Simulation summary

According to HSE06, the Ti-Ba pair (TiHf–BaHf) in monoclinic hafnium(IV) oxide (charge -3, spin 1/2, about C1 symmetry, nucleus: O with 3 Hf at 2.13 to 2.23 Å and 1 Ti at 2.24 Å, 2.24 Å from the atom with the most spin) has an isotropic ¹⁷O hyperfine constant A_iso of -2.19 MHz, an electron–nuclear dipolar coupling constant T for ¹⁷O (A∥ = A_iso + 2T) of -1.97 MHz, an oxygen-17 quadrupole coupling constant (QCC) of -0.46 MHz, a η_Q of 0.43, a N↑ − N↓ in the atom's Voronoi cell of 0.017 electrons and a p-orbital spin population in the atom's PAW sphere of 0.002 electrons.